DFT results

Formula, Space group, Method, Shear modulus G [GPa], Elastic modulus [GPa]
Ba2AgSb, "Fm-3m, #225", r²SCAN+rVV10, 20, 49
ordered Sn0.75Ge0.25O2, "P21/c, #14", r²SCAN, 107, 275
CeBiHf6Si8O32, "I-42m, #121", r²SCAN, 99, 257
Ba2HfO4, I4/mmm, GGA-PBEsol, 62, 158